## Al8 Cr4 Tb1 (I4/mmm)
DFT-r2SCAN results
phonon cut-off frequency ν$_{max}$: 411 cm^-1
mean phonon frequency: 235 cm^-1
θ$_{D}$ (from mean phonon frequency): 451 K
widest phononic band gap: 0 cm^-1
phonon zero-point energy E$_{ZP}$: 43.7 meV atom⁻¹
isochoric specific heat capacity (298 K): 0.496 J/g·K

## Rh2 Th1 (P6$_{3}$/mmc), conduction electrons
HSE06 + SOC results
Seebeck coefficient S at T = 900 K and doping concentration 1e+18 cm⁻³: 12 μV/K
Seebeck coefficient S at T = 900 K and doping concentration 1e+19 cm⁻³: 12 μV/K
Seebeck coefficient S at T = 900 K and doping concentration 1e+20 cm⁻³: 9 μV/K
Seebeck coefficient S at T = 900 K and doping concentration 1e+21 cm⁻³: -15 μV/K

## Ag3MoO3F3 (R3), electrons
r²SCAN + SOC results
maximum power factor per unit relaxation time (PF/τ) at 300 K: 12 ×10¹⁰ W/(m K² s)
maximum power factor per unit relaxation time (PF/τ) at 600 K: 22 ×10¹⁰ W/(m K² s)
maximum power factor per unit relaxation time (PF/τ) at 900 K: 29 ×10¹⁰ W/(m K² s)

## O2 Sr1 (Pnma), conduction electrons
HSE06 + SOC results
Seebeck coefficient S at T = 900 K and doping concentration 1e+18 cm⁻³: -706 μV/K
Seebeck coefficient S at T = 900 K and doping concentration 1e+19 cm⁻³: -507 μV/K
Seebeck coefficient S at T = 900 K and doping concentration 1e+20 cm⁻³: -312 μV/K
Seebeck coefficient S at T = 900 K and doping concentration 1e+21 cm⁻³: -131 μV/K

## CaMg2(SO4)3 (P63/m), holes
HSE06 + SOC results
remark: The holes are so heavy that they may hop rather than move in bands, which the calculation assumes
maximum power factor per unit relaxation time (PF/τ) at 300 K: 5.9 ×10¹⁰ W/(m K² s)
maximum power factor per unit relaxation time (PF/τ) at 600 K: 6.2 ×10¹⁰ W/(m K² s)
maximum power factor per unit relaxation time (PF/τ) at 900 K: 5.9 ×10¹⁰ W/(m K² s)

## Ca2 O8 Pd3 (C2/m)
DFT-r2SCAN results
phonon free energy F$_{ph}$(50 K): 70 meV atom⁻¹
phonon free energy F$_{ph}$(100 K): 69 meV atom⁻¹
phonon free energy F$_{ph}$(200 K): 62 meV atom⁻¹
phonon free energy F$_{ph}$(298 K): 48 meV atom⁻¹
phonon free energy F$_{ph}$(600 K): -31 meV atom⁻¹
phonon free energy F$_{ph}$(1000 K): -191 meV atom⁻¹

## Ag1 Ga5 S8 (P$\bar{4}$2m)
DFT-r2SCAN results
convex hull distance ΔE$_{hull}$: 6 meV atom⁻¹
cohesive energy per atom: 3.66 eV/atom
D$_{calc}$: 3.88 g/cc

## Ba1 O3 Se1 (P2$_{1}$/m)
DFT-r2SCAN results
square root of the per-axis mean-square displacement (MSD) of Ba at 298 K: 0.099 Å
square root of the per-axis mean-square displacement (MSD) of Se at 298 K: 0.096 Å
square root of the per-axis mean-square displacement (MSD) of O at 298 K: 0.123 Å

## Mg1 P2 Sr2 (Cmc2$_{1}$), hole transport
r²SCAN + SOC results
Seebeck coefficient S at T = 900 K and doping concentration 1e+18 cm⁻³: 702 μV/K
Seebeck coefficient S at T = 900 K and doping concentration 1e+19 cm⁻³: 504 μV/K
Seebeck coefficient S at T = 900 K and doping concentration 1e+20 cm⁻³: 312 μV/K
Seebeck coefficient S at T = 900 K and doping concentration 1e+21 cm⁻³: 145 μV/K

## CrB-type ZrSi, inner-shell 2p electrons of Si atoms, reference: silicon, in space group 227
DFT-r2SCAN results
Fermi-level-referenced binding energy (BE): 98.92 eV
BE shift: 0.13 eV
ΔBE (initial-state contribution): 0.39 eV
core-level shift due to final-state effects: -0.25 eV

## Al3 O7 Sr1 Y1 (Cmm2)
DFT-r2SCAN results
remark: signs depend on the cell's orientation
piezoelectric polarisation per unit strain, e$_{15}$: -0.48 C/m2
piezoelectric polarisation per unit strain, e$_{24}$: 0.69 C/m2
piezoelectric polarisation per unit strain, e$_{31}$: 0.15 C/m2
piezoelectric polarisation per unit strain, e$_{32}$: 0.27 C/m2
piezoelectric polarisation per unit strain, e$_{33}$: 0.34 C/m2

## WMoS4 (P-6m2), at 600 K
r²SCAN+rVV10 results
a-axis phonon thermal conductivity κ$_{ph}$: 69 W/mK
κ$_{L}$ along b: 69 W/mK
lattice thermal conductivity along [001]: 0.84 W/mK